Simulation summary

| formula | space group | case | theory | remark | result |
|---|---|---|---|---|---|
| Sc3SnCN | P-3m1 | neutral Sc-on-Sn antisite, 36-atom cell, from the pure elements | vdW-DF-C09 | doubtful: it includes the strain energy of another functional's geometry | ΔEf 1.52 eV |
| NaH | Fm-3m | neutral Na vacancy, 54-atom cell | DFT-r2SCAN | - | average outward displacement of the defect's nearest neighbors 0.172 Å; maximum host-atom displacement 0.172 Å |
| WRh2Cu | I4/mmm | - | PET-OMAD-S (machine-learned potential) | - | E_f -0.15 eV atom⁻¹ |
| trigonal Cr4VTe8 | No. 164 | - | DFT (LDA) | - | density of states within about 0.4 eV of the Fermi energy 0.647 states/eV per atom; spin polarization ratio near the Fermi energy 68.17 %; maximum local spin moment 3.019 Bohr magnetons |
| tetragonal Pt3Ni | No. 139 | - | DFT-HSE06 | - | calculated Eg 0.00 eV |
| cubic Pd3Bi2S2 | No. 199 | neutral Pd vacancy, 28-atom cell, chemical potentials of the pure elements | DFT-r2SCAN | - | ΔEf 1.13 eV |
| triclinic In4PAs2Sb | No. 1 | - | DFT (LDA) | - | calculated HOMO-LUMO energy gap ΔEHL 0.000 eV |
| trigonal Zr3NiAuCuAl3 | No. 143 | neutral B at an interstitial site, 27 atoms per supercell | HISS+SOC | - | density of states within about 0.4 eV of the Fermi energy 0.332 states/eV per atom |
| orthorhombic Cr6Rh5Pt | No. 71 | (001) facet, thickness t = 11.2 Å | DFT-PBEsol | doubtful: the cells may be in different spin or electronic states, so their differences needn't come from the stated change | maximum local spin moment 2.651 Bohr magnetons |
| MgZr3Pt2PdAl2 | Amm2 | (110) surface, 6.9 Å film | DFT-PBEsol | - | work function Φ 3.69 eV |
| tetragonal Nb5S2 | No. 139 | neutral Nb vacancy (4-fold site), 35-atom simulation cell, Nb-rich chemical potentials | DFT-HSE06 | doubtful: it includes the strain energy of another functional's geometry | ΔEf 1.50 eV |
| tetragonal Sc2Ge | No. 129 | (100) facet, thickness t = 10.1 Å | r²SCAN+rVV10 | - | surface energy σ 1.53 J m-2 |
| tetragonal MnPd9Ag2 | No. 123 | Fe on the Pd site (site 1 of 4), on 1 of 18 sublattice sites | DFT-r2SCAN | - | density of states within about 0.4 eV of the Fermi energy 0.738 states/eV per atom; spin polarization ratio near the Fermi energy -16.68 %; total spin moment per cell 15.24 Bohr magnetons; maximum local spin moment 4.174 Bohr magnetons |
| monoclinic AlIn4GaSe6 | No. 8 | - | rev-vdW-DF2 | - | atomic volume 28.2 Å³ per atom |
| orthorhombic PdAl3 | No. 62 | (100) facet, thickness t = 16.8 Å | DFT-HSE06 | - | work function Φ 4.08 eV |
| half-Heusler TaCoSn | F-43m | - | DFT-HSE06 | - | calculated largest energy gap near the Fermi level 1.530 eV; calculated HOMO-LUMO energy gap ΔEHL 1.530 eV |
| orthorhombic LiCaBi | No. 62 | (100) facet, thickness t = 11.5 Å | MACE-MPA-0 (machine-learned potential) | - | surface energy σ 0.79 J m-2 |
| monoclinic TiSn2Pt2Se10 | No. 12 | atomically thin sheet, 2-layer slab | optPBE-vdW | - | calculated lowest direct bandgap 0.465 eV |
| cubic HgZn3S4 | No. 215 | Cl on the S site, Cl doping level: 12.5% | DFT-HSE06 | - | calculated largest energy gap near the Fermi level 2.004 eV; calculated HOMO-LUMO energy gap ΔEHL 0.000 eV |
| trigonal PdAgSn2 | No. 164 | - | MACE-MPA-0 (machine-learned potential) | - | E_f -0.25 eV atom⁻¹ |
| L12 MnNi3 | Pm-3m | Mo substituting for Ni, 16.7% Mo | PBEsol+DMFT | - | max. long-lived d moment (PM state) 2.793 Bohr magnetons; max. instantaneous d moment 3.162 Bohr magnetons |
| Ag3Sn | I4/mmm | (100) surface, 4.2 Å film | DFT-HSE06 | doubtful: it includes the strain energy of another functional's geometry | surface energy σ 0.72 J m-2 |
| hexagonal CaPtP | No. 187 | (11-20) facet, thickness t = 10.0 Å | DFT-HSE06 | doubtful | density of states within about 0.2 eV of the Fermi energy 0.259 states/eV per atom |
| orthorhombic ZrCoGa2 | No. 63 | neutral Ga-on-Co antisite defect, 32-atom cell, chemical potentials of the pure elements | DFT-PBEsol | - | ΔEf 0.52 eV |